Calculated properties

At the HSEsol level, InGa2P3 (P3m1) shows a calculated minimum direct band gap of 1.835 eV.